With PET-MAD-S 1.6 (machine-learned potential), we obtain for VNbCO (space group P3m1) a lowest optical phonon at the zone centre (negative if imaginary) of 156.3 cm⁻¹.